Computed values

optB86b-vdW predicts that a bilayer of GaSe-type GaInSe2 (Se-In-Ga-Se from the bottom) on SnSe2 in AbC AbbA stacking (stacking sequence read from the bottom up, capital letters denote anions, lattice-matched by strain) (remark: not checked against measurements) has a Δφ (electrostatic potential in vacuum, above minus below) of 313.5 mV, an ω_shear (rigid layers) of 15.3 cm^-1 and a rigid-layer LBM frequency of 24.7 cm^-1. DD-PBE0 on HSE06 geometries predicts that a defect pair of Sc on the Si site and the F interstitial (Sc_Si–F_i) in 4H-silicon carbide (4H polytype, charge +1, spin 1/2, on the quasi-cubic site of Si, about Cs symmetry, nucleus: C with 3 Si at 1.86 to 1.88 Å and 1 Sc at 2.17 Å, with the most spin) has an A_iso(¹³C) of 55.6 MHz, an axial component b of the carbon-13 hyperfine tensor (A∥ = a + 2b) of 52.0 MHz and a Voronoi atomic spin population ρ of 0.539 electrons. r²SCAN gives a Zn atom (bonded to 4 O; 3.56 Å from the defect) at an O vacancy holding one H (charge +1; as H on metal; the missing O was bonded to 1 In and 2 Ga; nearest metals Ga at 1.7 Å, Ga at 2.2 Å, In at 2.3 Å, In at 3.0 Å and Zn at 3.4 Å) in amorphous In-Ga-Zn oxide (In:Ga:Zn = 2:1:1) (remark: such values missed their lab check; a learned potential made the glass) a QCC C_Q for Zn-67 of -29.0 MHz and an asymmetry parameter η of the electric field gradient tensor of 0.34. r²SCAN+rVV10//rev-vdW-DF2 predicts that the reaction Hf(N(CH3)2)3(NH2)(Cp)* → Hf(N(CH3)2)3(Cp)* + NH2* on Hf/N-terminated HfN(100) (remark: this method puts whole depositions too far uphill) has a reaction energy with each species adsorbed separately of 0.70 eV. LAK on r²SCAN geometries predicts that GaAlAs2 (P-4m2) at a substitutional Si doping level of 1.4×10²¹/cm³ (12.5% of Al positions) (long-range-ordered alloy, regularly spaced neutral dopants, constrained to the pristine r2SCAN cell, no SO coupling) (remark: not checked against measurements) has an energy shift of the top of the valence band on doping, with the cores of the host atoms lined up of -0.071 eV, an unfolded spectral weight of the valence band maximum of 99 %, a projection of the VBM state onto Si of 0.8 %, an E_C(doped) − E_C(undoped) with the host cores aligned of -0.098 eV, an unfolded weight at the conduction band edge E_c of 97 % and a silicon character of the conduction band edge of 2.2 %. GGA-PBEsol predicts that anatase TiO2 with 1 Be for Ti and 1 W for Ti in 16 formula units (lowest arrangement found, stress-free) (remark: the same calculation in r2SCAN+rVV10 missed its lab check; the rutile cell is partly reconstructed; the rutile cell can't hold a distortion that may lower it; these methods wrongly put other TiO2 phases below rutile) has a relative phase energy E − E(rutile) of -19.5 meV per formula unit. RPBE//rev-vdW-DF2 predicts that the reaction CH3CH(CH3)OH* → CH3CH(CH2)OH* + H* on Pt(111) (remark: the reactant is unbound in this method, so this means little) has an activation energy from the adsorbed reactant of 1.07 eV. r²SCAN gives cobalt aluminide (Pm-3m) ((110)[1-11] shear loading, all other σ_ij = 0) (remark: run without spin, though a magnetic state lies lower at the highest stress) a minimum acoustic wave modulus ρv_min² (21% shear strain) of 17.4 GPa. r²SCAN predicts that a Zn atom (bonded to 4 O; 3.95 Å from the defect) at two interstitial H from a split H2 (charge 0; as one H on metal and a hydroxyl; the metals nearest to either H are Zn at 1.7 Å, Zn at 1.7 Å, Zn at 2.3 Å, Zn at 2.4 Å and Zn at 2.6 Å) in amorphous In-Zn-O with In:Zn = 1:5 (remark: such values missed their lab check; a learned potential made the glass) has a QCC C_Q for Zn-67 of -25.6 MHz and an asymmetry parameter η of the electric field gradient tensor of 0.78. r²SCAN+rVV10 gives an O vacancy near the nitrided SiO2/4H-SiC interface (polar faces) (0.4 Å into the amorphous SiO2 from interface 1, the Si face, (0001), of 4H-SiC against nitrided SiO2, total charge 0, reaction: Si-Si + NH3 → Si-NH2 + H-Si) (remark: one path at one site in one model; an end point may not be fully relaxed; may include a change elsewhere in the stack; the path dips below its start; not checked against measurements) an activation energy of the forward reaction of 0.63 eV and a reaction energy ΔE_r (E_FS − E_IS) of -0.71 eV. r²SCAN ΔSCF on HSE06 geometries predicts that an O atom (bonded to 3 Hf at 2.06 to 2.14 Å; 1.9 Å from the defect's centre; 6.9 Å into the amorphous HfO2 from the interface) at an O vacancy (charge +2; 6.6 Å into the amorphous HfO2 from the interface) in a stack of HfO2 on (001) silicon (remark: atoms' shifts narrowly missed their lab check; one small model of the interface; not converged with the cell's size) has a core-level shift (CLS) of O 1s from its mean binding energy inside the pristine (defect-free) amorphous HfO2 of 0.54 eV. HSE06 on r²SCAN geometries gives the recoil ejection of HfCl2 from the surface of rearranged form of bare monoclinic HfO2(001), then modified (added HCl: 5.7 per nm²) (whole-group outward normal kick of HfCl2 (shared ligands counted), surface bonds 5 Hf-O + 1 Cl-Hf, Hf depth 2.20 Å below the highest atom, 1.06 nm² cell at 0 K) (remark: not checked against measurements; may be of another electronic state than r2SCAN's) a neutral HfCl2 removal energy at frozen geometry of 17.42 eV.